Calculated properties

crystal; space group; system; method; remark; result
W3MoSi8; P2/m; -; PBE; doubtful: the average over energy may be far from the value at the Fermi level itself, and can even change the other way; density of states within about 0.4 eV of the Fermi level 0.125 states/eV per atom
TaNb2Co3; P4/mmm, #123; -; r2SCAN; -; "density of states within about 0.4 eV of the Fermi level 0.467 states/eV per atom; spin polarisation near the Fermi level 39.61 %; largest spin moment on one atom 1.710 μB"
MoN (molybdenum mononitride); P6_3/mmc, #194; with -0.8% equibiaxial strain applied parallel to (0001); optB88-vdW; -; density of states within about 0.4 eV of the Fermi level 0.408 states/eV per atom
InW; Pm-3m; -; PBE; -; "density of states within about 0.4 eV of the Fermi level 0.966 states/eV per atom; energy of mixing from W and In in the Im-3m structure 971.2 meV/atom"
β-nickel(II) sulfide; -; S-site Cl, doped with 16.7% chlorine; r2SCAN; -; density of states within about 0.4 eV of the Fermi level 0.633 states/eV per atom
BiRuO3; R3c, #161; Bi-site Sn, 1 of 6 replaced; r2SCAN; doubtful; density of states within about 0.4 eV of the Fermi level 0.522 states/eV per atom
Nb2W2Mo; I4/mmm, #139; -; r2SCAN; -; density of states within about 0.4 eV of the Fermi level 0.511 states/eV per atom
GaBSb2; P3m1, #156; -; PBE; -; density of states within about 0.4 eV of the Fermi level 0.102 states/eV per atom
HfZr2CN2; P3m1, #156; N-site H (next to 3 Hf and 3 Zr), 1 of 8 replaced; SCAN; -; density of states within about 0.4 eV of the Fermi level 0.278 states/eV per atom
Ta3NbC3; R3m, #160; C-site N (site 2 of 3), 1 of 12 replaced; PBEsol; -; density of states within about 0.4 eV of the Fermi level 0.315 states/eV per atom
Nb2W3Mo2; R3m, #160; -; PBE; -; density of states within about 0.4 eV of the Fermi level 0.467 states/eV per atom
Ge5Si2C; P3m1; neutral C-on-Si antisite (site 1 of 2), 32-atom cell; LAK; -; density of states within about 0.4 eV of the Fermi level 0.081 states/eV per atom